Simulation summary

## Be2Mg2ZnO5 (Imm2)
PBEsol results
mean Mg–neighbor distance (4 nearest neighbors): 1.950 Å

## ZnMg3Hg2Se6 (P1)
PBEsol results
mean Mg–neighbor distance (4 nearest neighbors): 2.567 Å

## Cd3ZnMg2O6 (Cm)
PBEsol results
mean Mg–neighbor distance (4 nearest neighbors): 1.985 Å
mean Cd–neighbor distance (4 nearest neighbors): 2.202 Å

## ordered Hg0.25Mg0.625Zn0.125S0.5Se0.5 (P1)
PBE results
mean Mg–neighbor distance (4 nearest neighbors): 2.534 Å

## ordered Li2Mg0.5Zn0.5Si0.5Ge0.5O4 (Pm)
PBEsol results
mean Mg–neighbor distance (4 nearest neighbors): 1.963 Å
mean Zn–neighbor distance (4 nearest neighbors): 1.984 Å

## Zn3MgHg2Se6 (P1)
PBEsol results
mean Mg–neighbor distance (4 nearest neighbors): 2.556 Å

## In2Mg3SiO8 (Cm)
PBE results
mean Mg–neighbor distance (4 nearest neighbors): 1.999 Å

## MgSnO3 (magnesium metastannate) (C2/m)
PBE results
mean Mg–neighbor distance (4 nearest neighbors): 2.032 Å

## MgCdZn4O6 (Cm)
PBE results
mean Mg–neighbor distance (4 nearest neighbors): 1.987 Å
mean Cd–neighbor distance (4 nearest neighbors): 2.188 Å

## CdMg3Zn2O6 (P1)
PBEsol results
mean Mg–neighbor distance (4 nearest neighbors): 1.971 Å

## Mg3ZnS3Se (Amm2)
PBE results
mean Mg–neighbor distance (4 nearest neighbors): 2.484 Å

## ordered Cd0.25Hg0.25Mg0.25Zn0.25Se (Aem2)
PBE results
mean Mg–neighbor distance (4 nearest neighbors): 2.609 Å